We ran PBEsol (partly with r2SCAN force constants) + T-matrix and Boltzmann transport on Cr on Ga's site in β-Ga2O3 (space group C2/m) (octahedral Ga site, charge +1, 2 unpaired electrons, no free-carrier scattering, 1e20 defects/cm³) (remark: the same calculation in r2SCAN missed its lab check on dopants that give free carriers; the defect's scattering is probably a little low; leaves out scattering by the defect's spin or reorientation; the change in the bonds probably reaches beyond the atoms calculated; the longest shear waves are probably too slow; sensitive to a small gap between the defect's levels) and found that its mean phonon-defect scattering rate from the force-constant change alone (1 THz) is 0.42 ns⁻¹.

When an As-for-O substitution (AsO) in ZnInGaO4 (space group R3m) (ordered cell, site: O (nearest neighbors 1 Ga, 3 Zn), charge state: -1, defect conc.: 1e20 cm^-3, carrier scattering excluded) is calculated with HSE06 (partly with r2SCAN force constants) + T-matrix and Boltzmann transport (remark: the same calculation in r2SCAN missed its lab check on dopants that give free carriers; the defect's scattering is probably a little low; the change in the bonds probably reaches beyond the atoms calculated; the real, disordered material conducts heat much less well), the mean phonon-defect scattering rate from the force-constant change alone (0.5 THz) is 0.031 ns⁻¹, the mean phonon-defect scattering rate from the force-constant change alone (1 THz) is 0.62 ns⁻¹, the mean phonon-defect scattering rate from the force-constant change alone (1.5 THz) is 5.2 ns⁻¹, the mean phonon-defect scattering rate from the force-constant change alone (2 THz) is 37 ns⁻¹, the mean phonon-defect scattering rate from the force-constant change alone (3 THz) is 74 ns⁻¹ and the mean phonon-defect scattering rate from the force-constant change alone (4 THz) is 81 ns⁻¹.